We ran ωB97M-V/C-PCM//B3LYP-D4 on the aqueous cleavage of the Si-N bond of SiF3-N(SiH3)2 (a cluster model of silicon nitride) by water (helped by ethylenediamine) (3 further explicit waters, etchant at 1 mol/L, associative path) (remark: this method missed its lab check; the change with temperature is unreliable; ωB97M-V's Si-N barriers are far below those from measured etch rates) and found that its log10 of the Eyring rate per bond in s⁻¹ (80 °C, 1 mol/L of etchant) is 5.5.
We ran PBE0-D3(BJ)/SMD//B3LYP-D4 on the aqueous cleavage of the Al-O bond of [Al(OH)(H2O)4-OH2]²⁺ by water (aqua ligand exchange, in pure water, 3 extra water molecules treated explicitly) (remark: this method missed its lab check; the change with temperature is unreliable; continuum solvation is poor at so high a charge; ωB97M-V's barriers on metals are below measured ones) and found that its log10 of the Eyring rate per bond in s⁻¹ (80 °C, in pure water) is 8.2 and its log10 of the Eyring rate per bond in s⁻¹ (160 °C, in pure water) is 9.3.